Computed values

compound; space group; theory; remark; theoretical bandgap [eV]; experiment
rhombohedral As2Ga13In14P27; No. 146; r²SCANh; -; 1.20; -
hexagonal rubidium sodium lutetium oxide RbNaLu2O4; No. 194; DFT-HSE06; -; 5.31; -
Ca15Ge9O32; P1; DFT-HSE06; -; 3.79; -
hexagonal chromium tungsten molybdenum telluride CrW6Mo7Te28; No. 174; DFT-HSE06; -; 0.89; -
tetragonal La4O5Te; No. 82; DFT-HSE06; -; 2.81; -
monoclinic Ba4I5Sb; No. 12; HSEsol; -; 1.91; -
cubic scandium gallium tungsten oxide ScGaW3O12; No. 198; DFT-PBEsol; -; 4.16; -
monoclinic zinc titanium oxide Zn6Ti13O32; No. 10; DFT-HSE06; -; 3.37; -
trigonal PtS2SbSe2; No. 156; r²SCAN+rVV10; -; 0.00; -
monoclinic CLi25N23Zr12; No. 8; DFT-HSE06; -; 2.50; -
orthorhombic potassium copper hafnium telluride K2Cu2HfTe4; No. 21; DD-r²SCANH with spin-orbit coupling; -; 2.34; -
La4Ge4O5N6; P213; DFT-PBEsol; -; 3.17; -
tetragonal sodium gadolinium oxide NaGdO2; No. 141; DFT-r2SCAN; -; 4.41; -
monoclinic Sb2Se3; No. 14; r²SCAN+rVV10; -; 1.12; Sb2Se3 (orthorhombic, Pnma): band gap = 1.2 eV (0 K, approximate)
monazite-type AsNdO4; -; PBE0; 4f levels left out; 7.05; -
monoclinic AgCaIO6Sr; No. 7; DFT-HSE06; -; 2.84; -
tetragonal CaGd2La2MgO12Si2; No. 142; DFT-r2SCAN; -; 3.37; -
orthorhombic O3SiZn; No. 62; HSE06 with spin-orbit coupling; -; 5.16; -
monoclinic lanthanum gold silicide La2AuSi2; No. 12; DFT-r2SCAN; -; 0.00; -
triclinic Al13Ga8Li8Mg2N31SiSr8; No. 1; DFT-HSE06; -; 3.25; -
rhombohedral silver nickel vanadium oxide AgNiVO4; No. 148; DFT-HSE06; -; 3.67; -
monoclinic Cu2Se2SnTe2Zn; No. 5; DFT-HSE06; -; 0.60; -
LuCuSe2; P63mc; DD-r²SCANH with spin-orbit coupling; -; 1.99; -
hexagonal hafnium tin carbide Hf6Sn3C4; No. 187; DFT-PBEsol; -; 0.00; -